First-principles data

[HISS] PdNi7 (P-6m2): electronic DOS in a window of about ±0.2 eV centered on the Fermi energy = 0.254 states/eV per atom, near-E_F spin polarization = -25.70 %, highest spin moment of any atom = 0.943 Bohr magnetons
[HSE06] Fe2AuNi4 (Imm2) (remark: doubtful: it includes the strain energy of another functional's geometry): formation energy from the elements = -0.07 eV/atom
[PBEsol+DMFT] WV2O6 (P42/mnm): maximum PM-phase persistent d-shell moment = 1.909 Bohr magnetons, maximum instantaneous local moment of a d shell = 2.153 Bohr magnetons
[optPBE-vdW] MoSn4 (I-42m): electronic DOS in a window of about ±0.4 eV centered on the Fermi energy = 0.589 states/eV per atom
[HSE06+D3] TeI4 (I41/amd), -1.2% biaxial strain in the (001) plane (remark: doubtful: the step to a band edge, which was taken from another method's bands, may not hold here): computed smallest direct gap = 2.507 eV
[HSE06+D3] C₂H₄P₄ (No. 9), pressurized to 1.5 GPa: computed VBM–CBM gap = 2.22 eV
[PBEsol] PtBaSi₃ (No. 107) (remark: without LO-TO splitting): ω_max(Γ) = 352 cm⁻¹
[r2SCAN] Ni₄Pt₃Fe₄Mn (No. 47): electronic DOS in a window of about ±0.4 eV centered on the Fermi energy = 0.605 states/eV per atom, near-E_F spin polarization = -50.20 %, Voigt–Reuss–Hill shear modulus = 88.02 GPa, Hill Young's modulus E_H = 229.5 GPa, highest spin moment of any atom = 3.914 Bohr magnetons, isotropic Poisson ratio (VRH) = 0.304
[PBEsol] Al₆Ag₆Ti (No. 71): electronic DOS in a window of about ±0.4 eV centered on the Fermi energy = 0.370 states/eV per atom
[r2SCAN] TiW₂ZrC₄ (No. 12), (001) in-plane biaxial strain of +0.8%: volume = 11.0 Å^3/atom
[PET-OMat-S (machine-learned potential)] ordered Sr₁.₅Ca₁.₅Si₅ (No. 5) (remark: without LO-TO splitting): ω_max(Γ) = 401 cm⁻¹
[r2SCAN] Ag₂MgSiTeSe₃ (No. 8), Cm ordering, 50% unlike pairs: density = 4.871 g/cm^3, average distance from each atom to its closest neighbor = 2.452 Å, unit-cell parameter a = 12.11 Å, b lattice parameter = 8.383 Å, lattice parameter c = 8.498 Å, lattice angle β of the conventional cell = 90.22 degrees
[r2SCAN] AuNa₅As₂ (No. 166): second-order elastic constant C33 = 74.69 GPa, second-order elastic constant C44 = 6.83 GPa, isotropic Poisson ratio (VRH) = 0.311, longitudinal sound speed in the polycrystalline material = 3.406 km s⁻¹, v_t (polycrystal) = 1.783 km s⁻¹, θ_D^el = 207.7 K
[EAM (force field)] AgTi₂ (No. 139), +0.75% uniaxial deformation along [100]: E(ε) − E(0) = 0.285 meV/atom, uniaxial stress σ (positive in tension) = 0.665 GPa
[MACE-MPA-0 (machine-learned potential)] BiBaS₃ (No. 221): formation energy from the elements = -0.82 eV/atom
[MACE-MPA-0 (machine-learned potential)] Rh2B3 (P63/mmc) (remark: doubtful: it relaxed to a cell whose proportions differ from the given one's by over 8%): formation energy from the elements = -0.19 eV/atom
[GW (G₀W₀@r2SCAN)] SnZrHf₂S₈ (No. 10): computed VBM–CBM gap = 1.40 eV
[HSE06] Ag₂Cs₄PAs (No. 38): volume = 36.7 Å^3/atom
[AM05] In₂GeS₅ (No. 1): hole effective mass (harmonic mean over directions) = 0.851 m_0
[vdW-DF2] HfReSe3Te (P3m1): computed VBM–CBM gap = 0.00 eV
[HSE06] Si₂H₂Cl₄ (No. 14): computed smallest direct gap = 5.787 eV
[PBEsol] FeCuBa₂O₃S (No. 129), (100) in-plane biaxial strain of -1.2%: power reflection coefficient at 589 nm = 24.01 %, real refractive index (589 nm) = 2.869, extinction coefficient k at 589 nm = 0.363, real refractive index (193 nm) = 2.143, extinction coefficient k at 193 nm = 1.013
[HISS] TiNb₂Ba₃O₉ (No. 164): computed VBM–CBM gap = 0.00 eV
[PBEsol] Nb5Se3S (Cm): volume = 17.9 Å^3/atom